Computed values

silicon-I, (Au_Si–Cr_i) defect complex, charge 0, spin 3/2, about C3v symmetry, nucleus: Cr with 9 Si at 2.51 to 2.75 Å and 1 Au at 2.61 Å, part of the defect and with the most spin; r2SCAN on HSE06 geometries (remark: transition-metal guests' couplings missed their lab check; may be spin-contaminated; sensitive to the k-mesh; the orbital term is left out, and may be large; in a test radical the isotropic part was over 25% off the all-electron value); A_iso(⁵³Cr) -3.84 MHz; anisotropic hyperfine constant b of ⁵³Cr (A∥ = a + 2b) 0.76 MHz